DFT results

r²SCAN run on P_Si + H near the 4H-SiC/SiO₂ interface (polar faces), interface 1 (SiO₂ on the silicon face, (0001), of 4H-SiC), 0.8 Å into the 4H-SiC (remark: one site in one model; its depth differs with its charge; not checked against measurements) finished: H trapping energy relative to the H interstitial 7.0 Å into 4H-SiC (positive = bound), EF = EC of 4H-SiC = 1.19 eV